Within r2SCAN, BaSrCr2O8 (R-3) is found to have an effective longitudinal optical phonon frequency of 32 meV.

Within r2SCAN, MgZnO2 (I-42d, #122) is found to have an effective longitudinal optical phonon frequency of 77 meV.

Within r2SCAN, rock-salt AgBr (Fm-3m) is found to have an effective longitudinal optical phonon frequency of 16 meV.

MgTe2O5 (Pbcn, #60) was studied in r2SCAN, where its effective longitudinal optical phonon frequency equals 52 meV.

Within r2SCAN, PrCuSe2 (P2_1/c, #14) is found to have an effective longitudinal optical phonon frequency of 22 meV.

scandium oxysulfide (Sc2O2S) (P-3m1, #164) was studied in r2SCAN, where its effective longitudinal optical phonon frequency equals 68 meV.

Within r2SCAN+U, Ca2NiTiO6 (R-3, #148) is found to have an effective longitudinal optical phonon frequency of 72 meV.

Within r2SCAN+rVV10 and r2SCAN, gamma-diindium triselenide is found to have an effective longitudinal optical phonon frequency of 21 meV.

Within r2SCAN, Tb3Si2S8I (C2/c, #15) is found to have an effective longitudinal optical phonon frequency of 25 meV.

Within r2SCAN+rVV10 and r2SCAN, SrLa2Te4 (I-42d) is found to have an effective longitudinal optical phonon frequency of 19 meV.

AgMg2InS4 (Cm) was studied in r2SCAN, where its effective longitudinal optical phonon frequency equals 35 meV.

Within r2SCAN, La2YInO6 (P2_1/c, #14) is found to have an effective longitudinal optical phonon frequency of 59 meV.

silver(I) molybdate (Ag2MoO4) (Fd-3m, #227) was studied in r2SCAN, where its effective longitudinal optical phonon frequency equals 34 meV.

Y2Se2S (Cmcm) was studied in r2SCAN, where its effective longitudinal optical phonon frequency equals 30 meV.

CaAl2P2 (P6_3/mmc, #194) was studied in r2SCAN, where its effective longitudinal optical phonon frequency equals 44 meV.

Within r2SCAN+rVV10 and r2SCAN, Mg3Si4O10(O2) (Cc) is found to have an effective longitudinal optical phonon frequency of 70 meV.